First-principles data

At the r²SCAN+rVV10 level, the Ruddlesden-Popper phase Ba4Ti3O10 ((001)-oriented film under 0% biaxial strain, space group Fmm2 (No. 42)) (remark: not checked against measurements) shows an oxygen character of the valence-band-edge states of 0.98, a normalised weight w_Ti at the conduction band edge of 0.90 and a normalised weight w_O at the conduction band edge of 0.09.
At the r²SCAN+rVV10 level, a (100)-oriented anatase TiO2/SnO2 superlattice (2 and 2 cation planes in turn, stress-free, space group Pmna) (remark: not checked against measurements) shows an oxygen character of the valence-band-edge states of 0.96, a normalised weight w_Ti at the conduction band edge of 0.86 and a normalised weight w_O at the conduction band edge of 0.13.
According to r²SCAN+rVV10, rock-salt MgO:Ga with 2 Ga_Mg and 1 Mg vacancy in 16 formula units (most stable ordering identified (I4/mmm), optimized at zero stress) (remark: not checked against measurements) has an oxygen character of the valence-band-edge states of 0.95.
According to r²SCAN+rVV10, an anatase TiO2 supercell of 16 formula units with 3 Ta and 1 Li substituting for Ti (energetically preferred among the configurations studied, mechanically free, space group No. 25 (Pmm2)) (remark: not checked against measurements) has an oxygen character of the valence-band-edge states of 0.97, a normalised weight w_Ti at the conduction band edge of 0.89 and a normalised weight w_Ta at the conduction band edge of 0.08.